First-principles data

beta-MoNi4, (001) in-plane biaxial strain of -3% by LDA -> N(E) within ~0.2 eV of EF 1.060 states/eV per atom, energy relative to the unstrained structure 21.54 meV per atom, average of the two in-plane principal stresses (tension taken as positive) -10.76 GPa
PdRuF6 [R-3], -1% biaxial strain in the (0001) plane by PBEsol (remark: doubtful: a reported test of magnetic order or of stability may not show what is said of it) -> max. atomic spin moment ms 1.038 Bohr magnetons